Calculated properties

[PET-MAD-S 1.6 (machine-learned potential)] rhombohedral Pd6Ba2SiP [#166], neutral silicon-on-palladium antisite, 30-atom supercell, referenced to the pure elements: defect formation enthalpy ΔHf = 0.89 eV
[PBEsol] BaBr2 [P31m], neutral H interstitial, 27-atom cell, Br-rich: defect formation enthalpy ΔHf = 2.07 eV
[PBEsol] rhombohedral La8GeTe4S3 [#166], neutral lanthanum vacancy (next to 1 Ge, 2 S and 3 Te), 32-atom supercell, referenced to the pure elements: defect formation enthalpy ΔHf = 3.10 eV
[LDA] orthorhombic ZnAg2Mg5 [#55], neutral magnesium vacancy (next to 4 Ag, 8 Mg and 2 Zn), 32-atom supercell, referenced to the pure elements (remark: doubtful: it includes the strain energy of another functional's geometry): defect formation enthalpy ΔHf = 0.60 eV
[r2SCAN] orthorhombic Ga8P6AsSb [#38], neutral gallium vacancy (next to 3 P and 1 Sb), 32-atom supercell, referenced to the pure elements: defect formation enthalpy ΔHf = 3.24 eV
[rSCAN] alamosite (lead metasilicate), neutral lead vacancy (site 1 of 3), 60-atom supercell, referenced to the pure elements (remark: doubtful: it includes the strain energy of another functional's geometry): defect formation enthalpy ΔHf = 5.33 eV
[LDA] rhombohedral ZnSb2Te [#160], neutral zinc-on-tellurium antisite, 28-atom supercell, referenced to the pure elements (remark: doubtful: it includes the strain energy of another functional's geometry): defect formation enthalpy ΔHf = 2.68 eV
[HSE06] tetragonal AgPt12Mg3 [#123], neutral platinum vacancy (site 2 of 5), 32-atom supercell, referenced to the pure elements (remark: doubtful: it includes the strain energy of another functional's geometry): defect formation enthalpy ΔHf = 1.36 eV
[vdW-DF2] rhombohedral Ga4CuPt2Ba [#166], neutral barium vacancy, 32-atom supercell, referenced to the pure elements (remark: doubtful: it includes the strain energy of another functional's geometry): defect formation enthalpy ΔHf = 1.07 eV
[HSE06] monoclinic AgKRbP [#11], neutral silver vacancy, 32-atom supercell, referenced to the pure elements (remark: doubtful: it includes the strain energy of another functional's geometry): defect formation enthalpy ΔHf = 1.82 eV
[r2SCAN] La2Fe2GeSi [P4mm], neutral Fe interstitial, 24-atom cell, from the pure elements: defect formation enthalpy ΔHf = 2.32 eV
[r2SCAN] monoclinic HfGa2Cd3O8 [#8], neutral oxygen vacancy (site 4 of 8), 28-atom supercell, referenced to the pure elements: defect formation enthalpy ΔHf = 2.56 eV
[MS-PBEl] orthorhombic zirconium tungstate [#31], neutral tungsten-on-zirconium antisite, 44-atom supercell, referenced to the pure elements (remark: doubtful: it includes the strain energy of another functional's geometry): defect formation enthalpy ΔHf = 6.25 eV
[MACE-MPA-0 (machine-learned potential)] monoclinic Sn2GeSiO8 [#10], neutral silicon-on-tin antisite, 48-atom supercell, referenced to the pure elements: defect formation enthalpy ΔHf = -2.41 eV
[PBEsol] tetragonal Ga4AgAu3Ba2 [#115], neutral gallium-on-gold antisite (5-fold site), 30-atom supercell, referenced to the pure elements: defect formation enthalpy ΔHf = 0.30 eV
[AM05] orthorhombic Zn2Au2Mg3 [#65], neutral gold-on-zinc antisite, 28-atom supercell, referenced to the pure elements (remark: doubtful: it includes the strain energy of another functional's geometry): defect formation enthalpy ΔHf = -0.79 eV
[r²SCAN-L] orthorhombic Pt2ZrMg3 [#26], neutral carbon interstitial, 24-atom supercell, referenced to the pure elements (remark: doubtful: it includes the strain energy of another functional's geometry): defect formation enthalpy ΔHf = 0.84 eV
[PBEsol] tetragonal AlInPAs [#115], neutral aluminum-on-phosphorus antisite, 32-atom supercell, referenced to the pure elements (remark: doubtful): defect formation enthalpy ΔHf = 3.03 eV
[PET-OMat-S (machine-learned potential)] trigonal InTi3S6 [#164], neutral native sulfur interstitial, 30-atom supercell, referenced to the pure elements (remark: doubtful: it includes the strain energy of another functional's geometry): defect formation enthalpy ΔHf = 0.16 eV
[r2SCAN] orthorhombic AgPdPtMg [#47], neutral silver-on-platinum antisite, 32-atom supercell, referenced to the pure elements: defect formation enthalpy ΔHf = 0.41 eV
[PET-MAD-S 1.6 (machine-learned potential)] Nb2RhAu2 [Immm], neutral Rh vacancy, 35-atom cell, from the pure elements: defect formation enthalpy ΔHf = 2.98 eV
[PBEsol] triclinic Zn10Cu2Mg [#2], neutral copper vacancy, 26-atom supercell, referenced to the pure elements: defect formation enthalpy ΔHf = 0.70 eV
[optB88-vdW] tetragonal SnGaMg5 [#123], neutral magnesium vacancy (14-fold site), 28-atom supercell, referenced to the pure elements (remark: doubtful: it includes the strain energy of another functional's geometry): defect formation enthalpy ΔHf = -0.14 eV
[HSE06] tetragonal SnNb2Ti [#131], neutral titanium vacancy, 32-atom supercell, referenced to the pure elements (remark: doubtful: it includes the strain energy of another functional's geometry): defect formation enthalpy ΔHf = 2.39 eV
[PET-OMat-S (machine-learned potential)] tetragonal YLa6S8 [#139], neutral lanthanum vacancy, 30-atom supercell, referenced to the pure elements: defect formation enthalpy ΔHf = 2.64 eV
[HSE06] tetragonal Au3PdZr2 [#99], neutral palladium-on-gold antisite (next to 5 Au and 5 Zr), 24-atom supercell, referenced to the pure elements (remark: doubtful: it includes the strain energy of another functional's geometry): defect formation enthalpy ΔHf = -0.76 eV
[BEEF-vdW] orthorhombic Bi4Zr3Hf [#59], neutral hafnium-on-zirconium antisite (next to 6 Bi, 2 Hf and 2 Zr), 32-atom supercell, referenced to the pure elements (remark: doubtful: it includes the strain energy of another functional's geometry): defect formation enthalpy ΔHf = 0.40 eV
[PBEsol] IrAu2Zn5 [C2/m], neutral Ir-on-Zn antisite (next to 4 Ir and 8 Zn), 32-atom cell, from the pure elements: defect formation enthalpy ΔHf = -0.11 eV
[MACE-MPA-0 (machine-learned potential)] K2YSbS4 [P2/m], neutral Cu interstitial, 32-atom cell, from the pure elements: defect formation enthalpy ΔHf = 1.02 eV
[r²SCAN+SOC] monoclinic GaIr4Y4 [#12], neutral iridium vacancy (10-fold site), 27-atom supercell, referenced to the pure elements (remark: doubtful: it includes the strain energy of another functional's geometry): defect formation enthalpy ΔHf = 1.61 eV
[LAK] tetragonal Cr2MoNbN2 [#99], neutral niobium-on-chromium antisite (site 2 of 2), 24-atom supercell, referenced to the pure elements (remark: doubtful: it includes the strain energy of another functional's geometry): defect formation enthalpy ΔHf = 0.21 eV
[SG4] InGa2AlS6 [C2/c], neutral In-on-Al antisite, 40-atom cell, from the pure elements (remark: doubtful: it includes the strain energy of another functional's geometry): defect formation enthalpy ΔHf = 1.11 eV